First-principles data

N-decorated O vacancy near the interface of amorphous HfO2 on amorphous InGaZn4O7 (2.7 Å into the a-InGaZn4O7 from interface 1) was studied in r2SCAN (remark: one site in one model; one charge is only metastable; the glass itself may hold the carrier; the defect moves or rebonds away from this site; includes a wider rearrangement of the stack; an unsure charge correction; its depth differs with its charge; the same calculation in HSE06 missed its lab check), where its transition level above valence band of amorphous InGaZn4O7 (+4/+3) equals 1.45 eV and its transition level above valence band of amorphous InGaZn4O7 (+3/+2) equals 1.64 eV.